{"formula": "single gas-phase pair of neutral Rh and I atoms", "case": "lowest electronic state found, spin-unrestricted", "xc": "scalar-relativistic PBE0", "remark": "unlike r2SCAN's", "number of unpaired electrons (nα − nβ) at r = 0.5 Å": 2}
{"formula": "N vacancy with added O near the interface of pseudomorphic Al0.25Ga0.75N on GaN(0001)", "case": "1.6 Å into the GaN from interface 1, the Ga face, (0001), of GaN against Al0.25Ga0.75N", "xc": "HISS", "remark": "one site in one model; not checked against measurements", "energy required to remove the O atom to a free neutral atom at fixed defect charge +1 [eV]": 8.15, "oxygen binding energy referenced to the free atom (Fermi energy at the GaN valence-band maximum, positive if favourable) [eV]": 6.38, "O binding energy relative to the gas-phase atom (positive when bound, EF midway between the VBM and CBM of GaN) [eV]": 8.15, "O removal energy referenced to the free atom at EF = Ev + Eg of GaN (positive if bound) [eV]": 7.29}